r²SCAN+rVV10 gives the (110) surface of WMo2Cr in P4/mmm (6.5 Å film) a surface formation energy of 3.58 J/m².
DFT-HSE06 gives the (100) surface of BaAu4As2 in C2/m (4.0 Å film) (remark: doubtful: it includes the strain energy of another functional's geometry) a surface formation energy of 0.56 J/m².
r²SCAN+SOC gives a (100) slab of Cl2 Cs2 F2 Pb1 in I4/mmm (d_slab = 4.9 Å) (remark: doubtful: it includes the strain energy of another functional's geometry) a surface formation energy of 0.16 J/m².
PET-OMat-S (machine-learned potential) gives the (001) surface of Ca4LaSe5 in I4/mmm (14.8 Å film) a surface formation energy of 0.36 J/m².
DFT-HSE06 predicts that a (001) slab of LaAu intermetallic in Pnma (d_slab = 5.9 Å) (remark: doubtful: it includes the strain energy of another functional's geometry) has a surface formation energy of 0.98 J/m².
DFT-HSE06 predicts that a (11-20) slab of InAu2Sb (indium gold antimonide) in R-3m (d_slab = 10.4 Å) (remark: doubtful: it includes the strain energy of another functional's geometry) has a surface formation energy of 0.57 J/m².
DFT-r2SCAN predicts that a (001) slab of Ti7Mn2 intermetallic in C2/m (d_slab = 17.9 Å) has a surface formation energy of 1.95 J/m².
PET-OMat-S (machine-learned potential) gives a (111) slab of CrCo3 intermetallic in Pm-3m (d_slab = 6.0 Å) a surface formation energy of 2.50 J/m².
PET-OMat-S (machine-learned potential) predicts that a (0001) slab of Fe7Ni2 intermetallic in P-3m1 (d_slab = 14.6 Å) has a surface formation energy of 2.65 J/m².
EAM (force field) gives a (10-10) slab of Au7Cu2 intermetallic in P-62m (d_slab = 6.7 Å) a surface formation energy of 1.33 J/m².
DFT-HSE06 predicts that a (100) slab of Mg3Pt7 intermetallic in C2/m (d_slab = 6.9 Å) (remark: doubtful: it includes the strain energy of another functional's geometry) has a surface formation energy of 1.52 J/m².
OFR2 gives a (110) slab of YInBi2 intermetallic in P4/mmm (d_slab = 5.9 Å) (remark: doubtful: it includes the strain energy of another functional's geometry) a surface formation energy of 0.47 J/m².
MS0 gives a (11-20) slab of Ni2Cu2Al3 intermetallic in R3m (d_slab = 6.7 Å) (remark: doubtful: it includes the strain energy of another functional's geometry) a surface formation energy of 1.46 J/m².
PET-OMat-S (machine-learned potential) predicts that a (110) slab of Cu2 Mg1 S2 Se2 Si1 in Fmm2 (d_slab = 5.5 Å) has a surface formation energy of 0.43 J/m².
DFT-PBEsol gives a (001) slab of Ag2 Ge1 K2 S4 in Fddd (d_slab = 10.4 Å) a surface formation energy of 0.21 J/m².
DFT-PBEsol gives a (11-20) slab of Fe3Co2Ni intermetallic in P3m1 (d_slab = 3.7 Å) (remark: not the ground state) a surface formation energy of 2.76 J/m².
HISS gives the (010) surface of Rh6NiAl5 in Cmmm (18.8 Å film) (remark: doubtful: it includes the strain energy of another functional's geometry) a surface formation energy of 2.19 J/m².
SevenNet-0 (machine-learned potential) predicts that the (100) surface of Ba2GaSnAs in P21/m (7.5 Å film) has a surface formation energy of 0.22 J/m².
DFT (LDA) gives a (010) slab of IrIn intermetallic in C2/m (d_slab = 4.4 Å) (remark: doubtful: it includes the strain energy of another functional's geometry) a surface formation energy of 1.61 J/m².
MEAM (force field) gives the (100) surface of Cr5Co in Cmmm (7.9 Å film) a surface formation energy of 1.91 J/m².
r²SCAN+D3(BJ) gives a (100) slab of Ge1 K2 Mg1 S4 in C2 (d_slab = 3.5 Å) a surface formation energy of 0.43 J/m².
OFR2 predicts that the (100) surface of IrCo4Al5 in Cmmm (8.1 Å film) (remark: doubtful: it includes the strain energy of another functional's geometry) has a surface formation energy of 2.28 J/m².
DFT (LDA) gives the (110) surface of LaScGa2 in Fm-3m (7.5 Å film) (remark: doubtful: it includes the strain energy of another functional's geometry) a surface formation energy of 1.23 J/m².
DFT-PBEsol predicts that a (10-11) slab of AlB2-type scandium diboride (d_slab = 4.3 Å) has a surface formation energy of 2.69 J/m².